Computed values

Within r²SCAN, the (2 1 1) facet of L12 HoAl3 is found to have an E_surf of 1.23 J/m2.
Within r²SCAN+rVV10, the (0 1 1) facet of Hg3Bi4Sb2 [No. 2] is found to have an E_surf of 0.44 J/m2.
Within r²SCAN, the (10-10) facet of La3Pt5 [No. 189] is found to have an E_surf of 1.18 J/m2.
Within r²SCAN, the (2 1 1) facet of Ba3Nb4O12 [No. 229] is found to have an E_surf of 1.17 J/m2.
Within r²SCAN+rVV10, the (10-2) surface of Ba3Ge2Se7 [P21/c] is found to have an E_surf of 0.49 J/m2.
The (1 0 1) facet of La4SiO2 [No. 139] was studied in r²SCAN, where its E_surf equals 0.82 J/m2.
The (30-31) facet of CaCdPb [No. 189] was studied in r²SCAN, where its E_surf equals 0.70 J/m2.
The (10-11) facet of Y2Mn5Co12 [No. 166] was studied in r²SCAN, where its E_surf equals 1.80 J/m2.
The (1 1 2) facet of Zr4IrCu [No. 97] was studied in r²SCAN, where its E_surf equals 1.90 J/m2.
Within r²SCAN+rVV10, the (001) surface of RhSb16Si16Te47 [P1] is found to have an E_surf of 0.15 J/m2.
Within r²SCAN, the (1 0 2) facet of Lu2Cu2O5 [No. 33] (remark: may be polar) is found to have an E_surf of 1.26 J/m2.
Within r²SCAN+rVV10, the (0 0 1) facet of Hf2Zr2O [No. 123] is found to have an E_surf of 1.94 J/m2.
Within r²SCAN, the (0 0 1) facet of HfGe15Te8Se8 [No. 1] (remark: may be polar) is found to have an E_surf of 0.24 J/m2.
The (2 1 2) facet of HfZnAl2 [No. 123] was studied in r²SCAN, where its E_surf equals 1.82 J/m2.
The (2 1 0) facet of NaErTi2O6 [No. 31] was studied in r²SCAN, where its E_surf equals 1.19 J/m2.
Within r²SCAN+rVV10, the (1 0 2) facet of CsTeF5 [No. 62] is found to have an E_surf of 0.21 J/m2.
The (1 0 0) facet of Cu7Ge [No. 11] was studied in r²SCAN, where its E_surf equals 1.22 J/m2.
Within r²SCAN, the (121) surface of Y3Zn4Si4 [Immm] is found to have an E_surf of 0.86 J/m2.
The (21-31) facet of Sc3RhO6 [No. 148] was studied in r²SCAN (remark: may be polar), where its E_surf equals 1.60 J/m2.
Within r²SCAN, the (1 0 2) facet of Be8Sn7GeAs16 [No. 82] (remark: may be polar) is found to have an E_surf of 0.89 J/m2.
Within r²SCAN, the (0 0 1) facet of SrLaNiRuO6 [No. 7] (remark: may be polar) is found to have an E_surf of 1.46 J/m2.
Within r²SCAN, the (1 -1 1) facet of Na4WO5 [No. 2] is found to have an E_surf of 0.60 J/m2.
The (111) surface of Y4Si3 [I-43d] was studied in r²SCAN, where its E_surf equals 1.42 J/m2.
Within r²SCAN, the (001) surface of Y2Ti3O9 [Pnma] is found to have an E_surf of 1.26 J/m2.
The (001) surface of PbMg8Hg16Cd7S32 [I-42m] was studied in r²SCAN, where its E_surf equals 0.40 J/m2.
Within r²SCAN, the (1 1 0) facet of K2Mg2ZnO4 [No. 15] is found to have an E_surf of 0.67 J/m2.
Within r²SCAN, the (1 0 0) facet of Ni3Sn [No. 59] (spin polarization neglected) is found to have an E_surf of 1.58 J/m2.
Within r²SCAN, the (11-22) facet of Cu10Sn3 [No. 176] is found to have an E_surf of 1.18 J/m2.
Within r²SCAN, the (1 0 3) facet of UPd2Si2 [No. 139] is found to have an E_surf of 1.43 J/m2.
The (1 0 5) facet of Zr2Nb2Rh [No. 139] was studied in r²SCAN, where its E_surf equals 1.97 J/m2.
Within r²SCAN, the (3 1 0) facet of Mg16CdAl12 [No. 217] is found to have an E_surf of 0.81 J/m2.
The (1 0 0) facet of eta-carbide W6Fe6C was studied in r²SCAN, where its E_surf equals 2.84 J/m2.